* Bi3InSe6 (No. 11): r2SCAN+rVV10 energy above the ground-state hull 17 meV per atom, cohesive energy of the solid 3.13 eV/atom, ρ 7.10 g/cm³, formation energy per atom including spin-orbit coupling -0.406 eV/atom
* BiClF2 (Cmcm): r2SCAN+rVV10 EFG tensor eigenvalue V_zz for Bi 7.64 ×10²¹ V/m², asymmetry parameter of the electric field gradient at Bi 0.60, magnitude of e²qQ/h at the Bi site 77.9 MHz, highest Bi NQR frequency 12.6 MHz, EFG tensor eigenvalue V_zz for Cl -11.4 ×10²¹ V/m², asymmetry parameter of the electric field gradient at Cl 0.59
* Pr5O4(TeO3)2Br3 (No. 12): HSE (remark: 4f levels left out) calculated bandgap energy 4.71 eV
* Zr4CAs2N (P-3m1): r²SCAN average interband ε₂ between 800 and 2500 nm 23
* LaBi2Cu2O4Te2 (No. 139): r2SCAN+rVV10 elastic shear modulus 34.1 GPa, modulus of elasticity 87.3 GPa, lateral contraction ratio ν 0.28, ρ 7.99 g/cm³, bulk modulus 62.4 GPa, Ranganathan–Ostoja-Starzewski anisotropy index 0.47
* Mg2Ga2Te2S3 (No. 164): r2SCAN+rVV10 occupied Te 5p band centre relative to the VBM -2.52 eV, electron occupation of the 3p subshell per sulfur atom 5.2, occupied S 3p band centre relative to the VBM -2.17 eV
* C7H6N2O2S (No. 33): HSE calculated minimum direct band gap 2.43 eV, bandgap calculated with spin–orbit coupling (SOC) 2.43 eV
* C8H6MoO3 (No. 14): r2SCAN+rVV10 heat of formation -0.27 eV/atom